Simulation summary

optB88-vdW//rev-vdW-DF2 run on the reaction Cu(P(CH3)3)(acac)* + O* → Cu(P(CH3)3)* + CH3C(O)2CHC(CH3)O* on Cu(111), acac: acetylacetonate (remark: the same calculation in rev-vdW-DF2 missed its lab check; the saddle is only one stage's, and another may be higher; DFT didn't follow the whole path) finished: Ea relative to separately adsorbed reactants = 0.85 eV
r²SCAN+rVV10//rev-vdW-DF2 run on the reaction Rh(hfac)(CO)2* + O* → Rh(CO)2* + CF3C(O)2CHC(CF3)O* on Rh(211) precovered with 5.6 O per nm², 1.78 nm² cell, hfac: hexafluoroacetylacetonate (remark: the same calculation in rev-vdW-DF2 missed its lab check on clean surfaces' barriers; the layer rearranges into a higher form than its reference, and a lower one may exist; the barrier may be too low, as DFT didn't follow the whole path; DFT didn't follow the whole path; the slab's lower magnetic state isn't used) finished: Ea relative to separately adsorbed reactants = 1.13 eV
optB88-vdW//rev-vdW-DF2 run on reaction Ru(C2H5)Cp(CO)2* + O* → Ru(C2H5)(CO)2* + cyclo[CH(O)CHCHCHCH]* on Ru(0001) precovered with 5.0 O per nm², 1.59 nm² cell (remark: the same calculation in rev-vdW-DF2 missed its lab check on clean surfaces' barriers; the barrier may be too high, as the path starts above the reactants' lowest state; only an estimate, as no saddle converged) finished: Ea relative to separately adsorbed reactants = 1.90 eV
RPBE//rev-vdW-DF2 run on the reaction MoCp2Cl2* + B* → MoCp2Cl* + BCl* on Mo(110) precovered with 24.0 B per nm², 1.75 nm² cell (remark: the search may have missed a lower arrangement of the layer; the path may rise further; only an estimate, as no saddle converged) finished: Ea relative to separately adsorbed reactants = 0.75 eV
optB88-vdW//rev-vdW-DF2 run on reaction Cu(iPr-amd)* + H* → Cu* + HiPr-amd* on Al-terminated θ-CuAl2(001) precovered with 16.4 H per nm², 1.83 nm² cell, HiPr-amd: N,N'-diisopropylacetamidine, iPr-amd: N,N'-diisopropylacetamidinate (remark: the same calculation in rev-vdW-DF2 missed its lab check on clean surfaces' barriers; the surface itself rearranges; the layer rearranges into a higher form than its reference, and a lower one may exist; the barrier may be too high, as the path starts above the reactants' lowest state; may include a further rebuilding of the surface; the barrier may be too low, as DFT didn't follow the whole path) finished: Ea relative to separately adsorbed reactants = 2.54 eV
rev-vdW-DF2 run on reaction Ti(N(CH3)2)3(Cp)* + H* → Ti(N(CH3)2)2(Cp)* + HN(CH3)2* on Si-terminated C54-TiSi2(111) precovered with 13.2 H per nm², 1.82 nm² cell (remark: this method missed its lab check on clean surfaces' barriers; the surface itself rearranges; the layer rearranges into a lower form than its reference; the layer has a lower arrangement that the search missed; the barrier may be too high, as the path starts above the reactants' lowest state; the layer rearranges into a higher form than its reference, and a lower one may exist; the search may have missed a lower arrangement of the layer; may include a further rebuilding of the surface; the barrier may be too low, as DFT didn't follow the whole path; a lower path may have been missed; DFT didn't follow the whole path) finished: Ea relative to separately adsorbed reactants = 3.09 eV
optB88-vdW//rev-vdW-DF2 run on the reaction NiCp2* + H* → Ni(Cp)* + CpH* on Ni/Si-terminated NiSi(010) (axes b < a < c) (remark: the same calculation in rev-vdW-DF2 missed its lab check; the path may rise further; a much lower path may exist; only an estimate, as no saddle converged) finished: Ea relative to separately adsorbed reactants = 1.67 eV
optB88-vdW//rev-vdW-DF2 run on NH3* + I* → NH2* + HI* on CoSi2(110) (Co/Si termination) (remark: the same calculation in rev-vdW-DF2 missed its lab check) finished: Ea relative to separately adsorbed reactants = 1.38 eV
RPBE//rev-vdW-DF2 run on cyclo[CCH2CH2CHCHCH2CH2CH](ads) + O(ads) → cyclo[CCCH2CH2CHCHCH2CH2](ads) + OH(ads) on Ir(100) finished: Ea relative to separately adsorbed reactants = 0.27 eV
RPBE//rev-vdW-DF2 run on reaction MoCl4* + H* → MoCl3* + HCl* on Si-terminated Mo3Si(110) precovered with 14.8 H per nm², 1.35 nm² cell (remark: an adsorbed state may be short-lived; the layer rearranges into a higher form than its reference, and a lower one may exist; the barrier may be too low, as DFT didn't follow the whole path; only an estimate, as no saddle converged) finished: Ea relative to separately adsorbed reactants = 2.38 eV
r²SCAN+rVV10//rev-vdW-DF2 run on reaction Hf(CH3)2Cp2* + H* → Hf(CH3)2(Cp)* + CpH* on Hf/N-terminated HfN(100) (remark: the same calculation in rev-vdW-DF2 missed its lab check; an adsorbed state has a lower form, perhaps behind a barrier; the saddle is only one stage's, and another may be higher; a lower minimum lies just before the saddle; DFT didn't follow the whole path) finished: Ea relative to separately adsorbed reactants = 1.24 eV